Relaxed structures from a DFT study of interstitial H near the interface of amorphous SiO2 on β-Ga2O3(-201)

They can include metastable forms and reference structures, such as a clean host or a free molecule. Learned potentials proposed many of the starting structures, and made any amorphous part.

A periodic cell (Ga60HO156Si33, net moment 1 μB), relaxed in r2SCAN:
250
Lattice="10.5862 0 0 0.3246 10.5813 0 0 0 27.0751" pbc="T T T"
Ga 4.113 6.825 0.297
Ga 7.998 0.594 0.393
H 4.288 2.363 0.443
Ga 10.272 2.882 0.606
Ga 1.769 4.773 0.685
O 9.789 1.095 0.848
O 3.545 5.135 0.84
O 5.839 7.172 0.884
O 8.06 9.394 0.897
O 8.967 6.519 1.048
O 1.458 3.014 1.079
O 2.1 0.354 1.204
Ga 6.384 8.838 1.324
O 10.767 8.877 1.258
O 6.913 1.645 1.413
O 4.173 2.386 1.401
O 3.051 7.992 1.371
O 6.293 4.468 1.471
O 5.156 10.136 1.519
O 9.089 3.847 1.566
O 0.845 5.984 1.673
Ga 0.137 0.057 2.291
Ga 7.463 3.236 2.309
Ga 4.583 4.185 2.307
Ga 6.634 6.116 2.313
Ga 9.047 8.438 2.27
Ga 2.394 2.078 2.428
Ga 1.494 7.54 2.44
Ga 3.543 9.597 2.399
Ga 5.379 1.154 2.466
Ga 9.714 5.449 2.542
O 7.221 7.974 2.964
O 0.777 1.511 3.325
O 2.998 3.664 3.328
O 1.738 9.323 3.315
O 9.538 10.023 3.279
O 3.537 0.819 3.416
O 5.717 2.862 3.448
O 7.97 5.276 3.444
O 5.119 5.714 3.402
O 10.064 7.268 3.412
O 6.41 0.055 3.672
O 8.524 2.254 3.651
O 0.174 4.35 3.706
O 4.569 8.553 3.664
O 2.363 6.502 3.763
Ga 8.078 0.573 4.221
Ga 10.213 2.683 4.222
Ga 1.873 4.799 4.249
Ga 4.063 6.899 4.286
Ga 6.242 8.988 4.299
Ga 1.545 9.433 5.231
Ga 3.421 0.95 5.305
Ga 5.597 3.08 5.289
Ga 7.776 5.23 5.301
Ga 9.941 7.327 5.292
O 1.047 7.766 5.835
O 3.235 9.846 5.82
O 5.111 1.397 5.867
O 7.29 3.546 5.854
O 9.476 5.643 5.879
O 0.049 0.048 6.007
O 6.581 6.428 6.014
O 8.722 8.52 5.988
O 7.895 0.719 6.077
O 2.256 2.158 6.058
O 10.089 2.817 6.083
O 4.429 4.268 6.062
O 1.689 4.915 6.098
O 3.854 7.042 6.116
O 6.016 9.165 6.109
Ga 6.1 0.361 7.147
Ga 0.703 1.565 7.09
Ga 8.302 2.463 7.096
Ga 2.896 3.674 7.13
Ga 10.508 4.549 7.117
Ga 5.055 5.796 7.112
Ga 2.087 6.675 7.092
Ga 7.204 7.925 7.125
Ga 4.238 8.812 7.13
Ga 9.395 10.041 7.06
O 9.508 1.22 8.097
O 3.28 5.418 8.122
O 0.544 6.084 8.128
O 5.45 7.546 8.106
O 2.686 8.211 8.11
O 7.623 9.677 8.098
O 4.857 10.361 8.128
O 6.778 1.881 8.185
O 1.11 3.316 8.159
O 8.954 3.952 8.179
O 1.712 0.492 8.318
O 6.103 4.718 8.316
O 8.256 6.813 8.295
O 10.421 8.949 8.252
O 3.926 2.614 8.374
Ga 9.946 7.278 8.842
Ga 7.777 5.149 8.924
Ga 1.518 9.4 8.87
Ga 3.382 0.951 8.99
Ga 5.599 3.068 8.986
Ga 9.345 1.353 9.941
Ga 0.953 3.429 10.042
Ga 3.127 5.532 9.98
Ga 5.269 7.677 9.969
Ga 7.428 9.829 9.968
O 6.994 8.097 10.416
O 9.155 10.256 10.418
O 4.822 5.971 10.478
O 0.416 1.775 10.594
O 2.634 3.884 10.62
O 9.819 7.314 10.695
O 4.184 8.929 10.688
O 1.318 9.434 10.704
O 5.974 0.376 10.833
O 3.15 1.154 10.802
O 5.605 3.244 10.842
O 7.656 5.204 10.798
O 2.025 6.78 10.761
O 10.355 4.581 10.936
O 8.312 2.296 11.281
Ga 7.979 7.045 11.619
Ga 10.221 9.18 11.617
Ga 0.497 6.185 11.694
Ga 2.693 8.378 11.746
Ga 5.737 4.93 11.816
Ga 1.489 0.705 11.916
Ga 6.42 1.848 11.995
Ga 3.547 2.807 12.021
Ga 8.772 4.142 11.997
Ga 4.665 10.459 11.966
O 8.65 8.654 12.479
O 6.369 6.483 12.64
O 10.384 0.17 12.662
O 2.94 10.008 12.702
O 4.759 1.593 12.807
O 0.698 7.862 12.834
Ga 9.124 1.412 12.936
O 1.932 2.311 12.942
O 4.2 4.425 12.855
O 1.419 5.162 13.021
O 8.968 5.954 12.96
O 3.65 7.291 13.002
O 6.972 3.695 13.181
O 5.699 9.383 13.196
O 7.479 0.753 13.363
O 9.684 3.108 13.365
Ga 3.093 5.694 13.596
Ga 7.478 9.519 13.555
Ga 0.844 3.542 13.744
Ga 5.381 7.644 13.719
Si 8.407 6.581 14.433
Si 0.555 7.885 14.466
O 7.378 7.855 14.545
Si 6.98 3.875 14.835
O 0.87 9.383 14.948
O 1.664 6.865 15.066
O 9.775 7.23 15.056
O 7.789 5.26 15.178
O 4.812 7.24 15.4
O 7.65 2.558 15.527
O 5.492 3.974 15.51
O 0.737 4.192 15.46
O 9.238 0.382 15.614
O 3.137 5.157 15.662
Si 1.501 5.501 15.957
Si 0.472 10.443 16.09
O 1.121 1.155 16.286
Si 8.088 1.265 16.382
O 3.223 2.783 16.422
Si 4.168 4.089 16.407
Si 4.829 8.038 16.758
O 3.882 9.382 16.838
O 6.833 0.359 16.882
O 6.354 8.487 17.151
Si 2.092 2.014 17.288
O 0.945 5.948 17.382
O 0.501 9.562 17.437
O 8.89 1.712 17.706
O 4.464 4.565 17.936
O 4.218 7.143 17.986
Si 6.728 9.805 17.995
O 2.977 1.06 18.222
O 8.08 4.146 18.165
O 1.268 2.97 18.316
Si 3.787 10.12 18.29
O 9.12 6.436 18.687
Si 4.846 5.908 18.799
O 6.449 6.13 18.791
Si 10.741 6.282 18.755
O 5.342 10.152 18.823
Si 8.427 2.729 18.851
Si 0.982 9.214 18.94
O 7.977 9.543 19.008
Si 7.877 5.471 19.079
O 2.573 9.438 19.151
O 0.724 7.669 19.306
O 7.051 2.206 19.543
Si 0.595 3.456 19.718
O 0.508 5.069 19.748
O 10.541 10.11 19.838
O 9.688 2.837 19.854
O 4.284 5.9 20.319
Si 8.989 9.808 20.255
O 7.872 4.984 20.623
Si 6.927 1.565 21.036
O 1.392 3.058 21.046
O 8.091 0.465 21.102
O 5.473 0.895 21.264
O 9.078 8.566 21.297
O 3.299 10.298 21.717
Si 4.372 5.599 21.925
Si 7.28 4.362 22.002
O 7.306 2.743 22.07
Si 4.126 0.827 22.154
O 3.529 2.308 22.19
O 5.716 4.732 22.16
Si 2.318 3.348 22.331
O 3.01 4.807 22.335
O 0.864 8.804 22.529
Si 9.801 8.669 22.753
Si 2.14 9.797 22.803
O 4.498 6.888 22.907
O 8.253 4.928 23.152
O 1.157 0.605 23.27
O 9.249 10.015 23.491
O 9.306 7.355 23.565
O 4.561 0.508 23.68
O 1.447 3.11 23.709
O 3.037 9.218 24.016
Si 8.258 6.225 24.117
O 6.722 6.652 24.239
Si 0.893 1.733 24.372
Si 5.204 7.173 24.374
Si 4.388 9.9 24.635
O 9.903 1.615 24.73
O 5.492 8.754 24.672
Si 8.979 0.25 24.886
O 8.707 5.787 25.591
O 4.274 6.632 25.566
O 7.666 0.724 25.67
O 1.65 1.417 25.79
O 9.938 9.709 25.892
O 4.071 10.509 26.11
O 10.799 7.225 26.285
O 1.805 9.352 26.33
Si 2.234 0.156 26.649
O 10.721 4.63 26.693
Si 0.36 8.77 26.684
Si 9.781 6.027 26.752

A periodic cell (Ga60HO156Si33, charge -1), relaxed in r2SCAN:
250
Lattice="10.5862 0 0 0.3246 10.5813 0 0 0 27.0751" pbc="T T T"
Ga 4.119 6.821 0.291
Ga 8.003 0.588 0.392
H 4.293 2.356 0.432
Ga 10.272 2.869 0.59
Ga 1.779 4.762 0.669
O 9.798 1.075 0.834
O 3.559 5.123 0.811
O 5.849 7.165 0.863
O 8.066 9.383 0.876
O 8.977 6.508 1.034
O 1.464 3.001 1.056
O 2.116 0.344 1.191
O 10.772 8.862 1.245
Ga 6.39 8.831 1.319
O 6.915 1.643 1.401
O 4.178 2.379 1.39
O 3.056 7.984 1.362
O 6.3 4.461 1.458
O 5.161 10.129 1.51
O 9.098 3.838 1.558
O 0.852 5.972 1.657
Ga 0.136 0.048 2.293
Ga 7.47 3.232 2.306
Ga 4.59 4.179 2.296
Ga 6.64 6.109 2.303
Ga 9.05 8.428 2.26
Ga 2.396 2.075 2.42
Ga 1.499 7.527 2.436
Ga 3.55 9.589 2.399
Ga 5.382 1.147 2.461
Ga 9.721 5.439 2.536
O 7.227 7.965 2.948
O 0.78 1.506 3.316
O 3 3.662 3.313
O 1.74 9.316 3.306
O 9.536 10.011 3.271
O 3.54 0.815 3.408
O 5.721 2.857 3.44
O 7.973 5.263 3.436
O 5.122 5.71 3.388
O 10.072 7.256 3.402
O 8.525 2.246 3.646
O 6.41 0.049 3.669
O 0.178 4.344 3.705
O 4.575 8.548 3.663
O 2.368 6.495 3.761
Ga 8.079 0.563 4.222
Ga 10.216 2.676 4.222
Ga 1.878 4.79 4.249
Ga 4.07 6.892 4.285
Ga 6.253 8.976 4.302
Ga 1.545 9.426 5.225
Ga 3.42 0.944 5.298
Ga 5.596 3.074 5.283
Ga 7.777 5.224 5.295
Ga 9.942 7.32 5.284
O 1.047 7.761 5.84
O 3.234 9.841 5.823
O 5.107 1.394 5.871
O 7.288 3.541 5.858
O 9.474 5.639 5.884
O 0.049 0.041 6.006
O 6.58 6.42 6.017
O 8.723 8.512 5.991
O 7.89 0.714 6.08
O 2.256 2.153 6.058
O 10.087 2.814 6.085
O 4.428 4.262 6.062
O 1.688 4.91 6.101
O 3.854 7.037 6.117
O 6.013 9.163 6.114
Ga 6.099 0.354 7.146
Ga 0.703 1.557 7.085
Ga 8.301 2.456 7.095
Ga 2.896 3.667 7.127
Ga 10.508 4.543 7.118
Ga 5.056 5.789 7.11
Ga 2.086 6.67 7.091
Ga 7.204 7.919 7.123
Ga 4.238 8.807 7.13
Ga 9.396 10.034 7.056
O 9.51 1.211 8.095
O 3.281 5.412 8.124
O 0.547 6.075 8.14
O 5.45 7.54 8.11
O 2.689 8.204 8.12
O 7.624 9.669 8.103
O 4.86 10.353 8.141
O 6.781 1.869 8.197
O 1.111 3.309 8.162
O 8.956 3.941 8.191
O 1.708 0.49 8.329
O 6.096 4.714 8.329
O 8.25 6.809 8.309
O 10.417 8.947 8.264
O 3.922 2.613 8.384
Ga 9.943 7.272 8.84
Ga 7.775 5.14 8.926
Ga 1.517 9.395 8.871
Ga 3.381 0.946 8.991
Ga 5.599 3.059 8.989
Ga 9.335 1.359 9.932
Ga 0.945 3.425 10.039
Ga 3.121 5.526 9.975
Ga 5.265 7.676 9.965
Ga 7.423 9.83 9.965
O 6.985 8.101 10.434
O 9.145 10.264 10.437
O 4.811 5.974 10.493
O 0.403 1.775 10.611
O 2.622 3.885 10.635
O 9.814 7.312 10.701
O 4.185 8.926 10.703
O 1.315 9.432 10.711
O 3.146 1.152 10.809
O 7.646 5.2 10.809
O 2.027 6.774 10.778
O 5.972 0.367 10.854
O 5.593 3.237 10.853
O 10.35 4.577 10.949
O 8.302 2.295 11.293
Ga 7.976 7.042 11.621
Ga 10.215 9.178 11.617
Ga 0.491 6.182 11.692
Ga 2.689 8.378 11.748
Ga 5.737 4.929 11.812
Ga 1.484 0.701 11.917
Ga 6.413 1.845 12.005
Ga 3.547 2.798 12.015
Ga 8.768 4.139 12.003
Ga 4.661 10.455 11.973
O 8.651 8.646 12.495
O 10.382 0.161 12.677
O 6.366 6.476 12.657
O 2.936 10.005 12.712
O 4.754 1.588 12.821
O 0.692 7.856 12.843
Ga 9.121 1.408 12.919
O 4.202 4.416 12.863
O 1.933 2.305 12.953
O 1.405 5.163 13.037
O 8.96 5.951 12.972
O 3.641 7.296 13.02
O 6.967 3.693 13.196
O 5.691 9.383 13.217
O 7.479 0.752 13.384
O 9.677 3.102 13.377
Ga 3.089 5.684 13.569
Ga 7.474 9.518 13.556
Ga 0.838 3.534 13.744
Ga 5.376 7.64 13.724
Si 8.399 6.58 14.438
Si 0.548 7.878 14.47
O 7.373 7.855 14.56
Si 6.979 3.874 14.843
O 0.868 9.376 14.955
O 1.657 6.866 15.082
O 9.769 7.226 15.068
O 7.784 5.26 15.195
O 4.814 7.237 15.412
O 7.65 2.561 15.546
O 5.491 3.966 15.525
O 0.738 4.181 15.469
O 9.232 0.368 15.635
O 3.135 5.153 15.677
Si 1.5 5.494 15.956
Si 0.469 10.434 16.094
O 1.116 1.149 16.296
Si 8.083 1.261 16.387
O 3.223 2.774 16.438
Si 4.163 4.085 16.412
Si 4.828 8.037 16.764
O 3.883 9.383 16.847
O 6.823 0.363 16.892
O 6.351 8.486 17.168
Si 2.084 2.01 17.294
O 0.943 5.936 17.388
O 0.507 9.552 17.441
O 8.883 1.703 17.718
O 4.462 4.559 17.944
O 4.216 7.142 17.995
Si 6.723 9.809 18.003
O 2.961 1.054 18.238
O 8.075 4.141 18.167
O 1.26 2.966 18.323
Si 3.783 10.118 18.299
O 9.115 6.434 18.684
Si 4.844 5.903 18.798
O 6.447 6.128 18.793
Si 10.737 6.277 18.753
O 5.338 10.158 18.834
Si 8.419 2.725 18.855
Si 0.985 9.205 18.942
O 7.975 9.547 19.014
Si 7.875 5.468 19.078
O 2.576 9.423 19.158
O 0.72 7.662 19.311
O 7.043 2.205 19.552
Si 0.584 3.455 19.722
O 0.494 5.067 19.753
O 10.547 10.108 19.837
O 9.679 2.835 19.859
O 4.283 5.889 20.317
Si 8.996 9.809 20.255
O 7.871 4.981 20.623
Si 6.936 1.56 21.044
O 8.111 0.471 21.1
O 1.375 3.063 21.053
O 5.494 0.871 21.281
O 9.083 8.563 21.29
O 3.316 10.284 21.702
Si 4.377 5.593 21.922
Si 7.285 4.358 22.004
Si 4.128 0.824 22.144
O 3.538 2.309 22.127
O 7.313 2.739 22.076
O 5.719 4.721 22.159
Si 2.326 3.341 22.323
O 3.016 4.801 22.334
O 0.875 8.797 22.51
Si 9.812 8.663 22.745
Si 2.151 9.789 22.789
O 4.508 6.888 22.888
O 8.263 4.921 23.148
O 1.171 0.604 23.236
O 9.326 7.342 23.547
O 9.259 10.008 23.478
O 4.525 0.542 23.686
O 1.477 3.094 23.707
O 3.044 9.211 24.001
Si 8.273 6.222 24.111
O 6.737 6.659 24.206
Si 0.914 1.714 24.364
Si 5.222 7.184 24.351
O 5.517 8.773 24.599
Si 4.392 9.899 24.622
O 9.924 1.599 24.711
Si 8.994 0.239 24.881
O 4.296 6.661 25.547
O 8.71 5.788 25.583
O 7.68 0.715 25.657
O 1.684 1.386 25.765
O 9.956 9.691 25.867
O 4.088 10.472 26.107
O 10.805 7.216 26.263
O 1.816 9.333 26.317
Si 2.251 0.131 26.647
O 0.143 4.624 26.669
Si 9.793 6.017 26.746
Si 0.371 8.756 26.678

A periodic cell (Ga60HO156Si33, charge -1), relaxed in r2SCAN:
250
Lattice="10.5862 0 0 0.3246 10.5813 0 0 0 27.0751" pbc="T T T"
Ga 4.104 6.928 0.306
Ga 8.021 0.653 0.378
Ga 10.295 2.947 0.662
Ga 1.8 4.808 0.719
O 9.795 1.175 0.84
O 3.548 5.236 0.854
O 5.838 7.245 0.909
O 8.061 9.457 0.909
O 1.461 3.065 1.126
O 9.015 6.598 1.054
Ga 6.378 8.918 1.316
O 10.779 8.914 1.303
O 2.019 0.34 1.391
O 6.974 1.696 1.441
O 6.32 4.546 1.5
O 3.071 8.019 1.468
O 4.178 2.477 1.593
O 9.101 3.912 1.607
O 5.148 10.187 1.583
O 0.871 6.002 1.747
Ga 0.228 0.127 2.274
Ga 7.467 3.297 2.335
Ga 4.576 4.177 2.277
Ga 6.601 6.184 2.349
Ga 9.068 8.521 2.267
Ga 5.355 1.274 2.4
Ga 2.499 2.108 2.418
Ga 3.514 9.673 2.449
Ga 9.714 5.514 2.549
Ga 1.49 7.593 2.467
O 7.217 8.056 2.985
O 9.565 10.114 3.268
O 0.805 1.58 3.374
O 2.978 3.733 3.432
O 5.096 5.751 3.42
O 10.046 7.33 3.443
O 1.722 9.318 3.412
O 3.533 0.799 3.527
O 5.844 2.94 3.517
O 7.973 5.374 3.475
O 6.398 0.158 3.689
O 8.545 2.342 3.706
O 4.545 8.607 3.729
O 10.706 4.447 3.796
O 2.314 6.588 3.857
Ga 8.081 0.648 4.183
Ga 10.249 2.733 4.228
Ga 1.847 4.863 4.262
Ga 4.045 6.939 4.284
Ga 6.217 9.094 4.271
Ga 3.434 0.966 5.349
Ga 5.627 3.106 5.311
Ga 7.797 5.253 5.309
Ga 9.954 7.345 5.301
Ga 1.561 9.439 5.27
O 5.114 1.444 5.938
O 7.306 3.596 5.931
O 9.47 5.688 5.949
O 1.028 7.8 5.927
O 3.226 9.876 5.917
O 6.6 6.439 6.049
O 8.745 8.536 6.021
O 0.074 0.059 6.057
O 7.917 0.744 6.077
O 2.277 2.167 6.128
O 10.112 2.841 6.113
O 4.458 4.277 6.115
O 1.692 4.939 6.138
O 3.865 7.059 6.14
O 6.039 9.193 6.108
Ga 6.124 0.378 7.145
Ga 0.718 1.582 7.11
Ga 8.329 2.48 7.098
Ga 2.913 3.693 7.141
Ga 10.527 4.567 7.134
Ga 5.072 5.814 7.114
Ga 2.098 6.686 7.112
Ga 7.218 7.946 7.113
Ga 4.254 8.821 7.144
Ga 9.41 10.061 7.054
O 9.518 1.236 8.115
O 3.293 5.432 8.144
O 5.467 7.569 8.118
O 7.635 9.697 8.107
O 6.808 1.891 8.215
O 1.119 3.331 8.19
O 8.978 3.962 8.217
O 0.559 6.092 8.178
O 2.707 8.213 8.156
O 4.887 10.368 8.16
O 8.252 6.844 8.328
O 10.416 8.981 8.294
O 1.714 0.513 8.366
O 3.932 2.636 8.414
O 6.105 4.747 8.353
Ga 9.951 7.297 8.841
Ga 7.791 5.166 8.919
Ga 1.529 9.409 8.877
Ga 3.4 0.96 8.994
Ga 5.616 3.081 8.982
Ga 9.347 1.357 9.943
Ga 3.132 5.538 9.988
Ga 5.274 7.69 9.971
Ga 7.425 9.843 9.965
Ga 0.957 3.434 10.052
O 6.991 8.118 10.446
O 4.82 5.991 10.498
O 9.144 10.272 10.451
O 0.407 1.787 10.619
O 2.631 3.897 10.642
O 9.821 7.32 10.701
O 4.191 8.935 10.707
O 1.322 9.439 10.719
O 5.972 0.382 10.843
O 3.155 1.157 10.812
O 5.606 3.25 10.845
O 7.66 5.211 10.799
O 2.032 6.785 10.773
O 10.359 4.583 10.948
O 8.311 2.303 11.275
Ga 7.988 7.046 11.619
Ga 10.223 9.179 11.622
Ga 0.503 6.186 11.691
Ga 5.74 4.936 11.81
Ga 2.698 8.38 11.754
Ga 1.493 0.702 11.916
Ga 6.419 1.857 11.996
Ga 3.553 2.808 12.019
Ga 8.771 4.144 11.994
Ga 4.668 10.463 11.976
O 8.665 8.645 12.502
O 6.378 6.478 12.65
O 10.389 0.168 12.672
O 2.943 10.009 12.714
O 4.762 1.597 12.816
O 0.694 7.842 12.835
Ga 9.124 1.408 12.92
O 1.94 2.306 12.944
O 4.206 4.428 12.857
O 1.423 5.159 13.021
O 8.962 5.943 12.963
O 3.649 7.293 13.012
O 6.972 3.682 13.172
O 5.7 9.383 13.212
O 7.48 0.749 13.352
O 9.681 3.102 13.357
Ga 3.096 5.691 13.6
Ga 7.482 9.515 13.559
Ga 0.842 3.534 13.727
Ga 5.384 7.639 13.722
Si 8.394 6.563 14.434
Si 0.543 7.854 14.464
O 7.379 7.848 14.554
Si 6.969 3.852 14.826
O 0.843 9.356 14.927
O 1.661 6.846 15.069
O 9.77 7.192 15.062
O 7.77 5.241 15.175
O 0.722 4.17 15.443
O 4.817 7.192 15.392
O 7.635 2.532 15.513
O 5.474 3.937 15.484
O 9.194 0.338 15.598
O 3.124 5.125 15.652
Si 1.489 5.473 15.947
Si 0.436 10.414 16.064
O 1.081 1.132 16.217
Si 8.045 1.226 16.364
O 3.204 2.739 16.385
Si 4.152 4.043 16.385
O 6.781 0.322 16.843
Si 4.813 7.987 16.754
O 3.859 9.325 16.817
Si 2.047 1.98 17.231
O 6.329 8.448 17.161
O 0.923 5.912 17.367
O 0.482 9.538 17.41
O 8.829 1.656 17.7
O 4.461 4.507 17.91
O 4.2 7.079 17.968
Si 6.691 9.784 17.984
O 2.903 1.008 18.172
O 1.201 2.943 18.226
O 7.986 4.073 18.177
Si 3.745 10.08 18.261
Si 10.707 6.228 18.739
O 9.085 6.354 18.664
Si 4.828 5.846 18.788
O 6.427 6.085 18.815
O 5.299 10.144 18.794
Si 8.357 2.657 18.858
Si 0.952 9.168 18.915
O 7.944 9.538 18.989
Si 7.846 5.401 19.1
O 2.544 9.376 19.115
O 0.677 7.625 19.272
O 7 2.111 19.568
Si 0.55 3.396 19.653
O 0.48 5.01 19.718
O 9.644 2.788 19.817
O 10.516 10.062 19.807
Si 8.97 9.757 20.241
O 4.246 5.814 20.289
O 7.88 4.917 20.644
O 1.38 2.947 20.925
O 8.123 0.417 21.105
Si 6.913 1.467 21.073
O 9.032 8.496 21.25
O 5.505 0.727 21.338
O 3.309 10.136 21.658
Si 4.344 5.462 21.887
O 3.518 2.19 21.991
Si 7.276 4.271 22.018
Si 4.085 0.702 22.132
O 7.308 2.656 22.083
O 5.701 4.612 22.098
Si 2.3 3.208 22.221
O 2.982 4.669 22.25
O 0.817 8.68 22.44
Si 9.766 8.572 22.712
Si 2.095 9.679 22.724
O 4.454 6.714 22.891
O 1.082 0.512 23.046
O 8.226 4.818 23.194
O 9.27 7.239 23.48
O 9.209 9.88 23.499
O 1.418 2.984 23.568
O 4.344 0.492 23.707
O 2.928 9.094 23.967
Si 8.248 6.146 24.127
Si 0.867 1.592 24.225
O 5.51 8.702 24.25
O 6.697 6.515 24.266
Si 5.202 7.113 24.302
O 9.864 1.544 24.561
Si 4.325 9.738 24.556
Si 8.991 0.184 24.861
O 1.625 1.228 25.57
O 8.769 5.836 25.607
O 4.29 6.764 25.575
O 7.688 0.678 25.657
O 10.01 9.714 25.892
O 4.182 10.046 26.102
O 0.313 7.294 26.332
O 1.907 9.493 26.508
Si 2.517 0.341 26.695
O 0.166 4.696 26.733
Si 0.492 8.863 26.722
Si 9.846 6.115 26.764
H 3.359 1.494 26.996
